Calculated properties

[r²SCAN+rVV10] Ti6O(0001) (P-31c) on top of WSe2(0001) (P63/mmc) (remark: this method failed a lab check: work of separation): W_sep = 1.42 J/m²